Calculated properties

Ru2Cl3Br3 (space group Pm, no. 6), ε_biax = +1% in the (001) plane, all other strains zero | PBE+D3(BJ) | average nearest-neighbour interatomic distance 2.414 Å | minimum first-shell coordination distance d_min of Ru 2.361 Å | longest Ru–neighbour distance in the first coordination sphere 2.500 Å
MoTe2, sheet | PBEsol | average nearest-neighbour interatomic distance 2.706 Å | thickness between the outermost atoms 3.611 Å | lattice parameter a 3.491 Å | average of the 6 shortest interatomic distances from the Mo site 2.706 Å
K2GeAs2 (space group Ibam, no. 72), ε_biax = +3% in the (001) plane, all other strains zero | PBEsol | average nearest-neighbour interatomic distance 2.866 Å | minimum first-shell coordination distance d_min of K 3.456 Å | longest K–neighbour distance in the first coordination sphere 3.635 Å
CuNi (space group R-3m, no. 166), with the lattice vectors of PtCu | PBE | average nearest-neighbour interatomic distance 2.677 Å | average of the 12 shortest interatomic distances from the Ni site 2.709 Å
LiAg (space group Pm-3m), on the lattice of ScAg | PBEsol | average nearest-neighbour interatomic distance 2.929 Å | average of the 8 shortest interatomic distances from the Li site 2.929 Å
NiFeB2 (space group Pmn2_1, no. 31), ε_biax = +2% in the (001) plane, all other strains zero | PBEsol | average nearest-neighbour interatomic distance 1.974 Å | minimum first-shell coordination distance d_min of Ni 2.114 Å | longest Ni–neighbour distance in the first coordination sphere 2.221 Å
RuTiSr2O6 (space group I4/m, no. 87), ε_biax = +2.4% in the (001) plane, all other strains zero | PBE | average nearest-neighbour interatomic distance 2.139 Å | minimum first-shell coordination distance d_min of O 1.960 Å | longest O–neighbour distance in the first coordination sphere 2.024 Å
IrCoCl6, 2D sheet, in-plane εxx = εyy = +2.25% | PBE | average nearest-neighbour interatomic distance 2.302 Å | thickness between the outermost atoms 2.520 Å | minimum first-shell coordination distance d_min of Ir 2.367 Å | longest Ir–neighbour distance in the first coordination sphere 2.367 Å